Within RPBE//rev-vdW-DF2, AlCl3 on Al/Ni-terminated NiAl(110) with preadsorbed Cp (3.7 nm⁻²) (surface cell area 1.64 nm²) (remark: the same calculation in rev-vdW-DF2 missed its lab check on clean surfaces; an adsorbed state may be short-lived) is found to have a ΔE_ads (negative for stable adsorption) of -0.43 eV. octafluorocyclobutane adsorbed on bare Pd(111) (associative (non-dissociative) adsorption at 0.95 nm⁻²) was studied in r²SCAN+rVV10 (remark: this method missed its lab check), where its binding energy to the surface (negative if bound) equals -0.48 eV. SiH2I2 adsorbed on Si-terminated IrSi(011) (axes b < a < c) precovered with 4.4 PF3 per nm² (surface cell area 1.57 nm²) was studied in RPBE//rev-vdW-DF2 (remark: the same calculation in rev-vdW-DF2 missed its lab check on clean surfaces), where its ΔE_ads (negative for stable adsorption) equals 0.20 eV. Within r²SCAN+rVV10//rev-vdW-DF2, Rh(CH2CHCH2)3 on O-precovered Rh(211) (7.9 O/nm²) (surface cell area 1.78 nm²) (remark: the same calculation in rev-vdW-DF2 missed its lab check on clean surfaces; the slab's lower magnetic state isn't used) is found to have a ΔE_ads (negative for stable adsorption) of -2.52 eV. Al(CH3)2Cl adsorbed on Al-terminated Al3Ti(110) precovered with 10.0 Cl per nm² (1.4 nm² cell) was studied in RPBE//rev-vdW-DF2 (remark: the same calculation in rev-vdW-DF2 missed its lab check on clean surfaces; the surface itself rearranges; the layer rearranges into a lower form than its reference; an adsorbed state may be short-lived; may include a further rebuilding of the surface), where its ΔE_ads (negative for stable adsorption) equals 4.66 eV. Within rev-vdW-DF2, HNMe2 adsorbed on Cu(100), with half a layer of Cl in fourfold hollows (c(2×2)) (associative (non-dissociative) adsorption at 0.99 nm⁻²) (remark: not checked against measurements) is found to have a binding energy to the surface (negative if bound) of -0.29 eV. Within r²SCAN+rVV10//rev-vdW-DF2, Co(acac)3* on the Co(0001) surface (acac: acetylacetonate) (remark: the same calculation in rev-vdW-DF2 missed its lab check; its magnetic state may differ from rev-vdW-DF2's) is found to have a ΔE_ads (negative for stable adsorption) of -3.41 eV and an E_f (vs. Co(s), CH4(g), H2O(g), H2(g)) of 14.27 eV. chlorine adatom on nitrogen-precovered iridium (111) (3.9 × 10¹⁴ N atoms/cm²) (surface cell area 1.03 nm²) was studied in rev-vdW-DF2 (remark: this method missed its lab check on clean surfaces), where its ΔE_ads (negative for stable adsorption) equals -2.87 eV and its change in adsorbate binding energy from the clean surface (positive = weakened, negative = strengthened) equals 0.35 eV.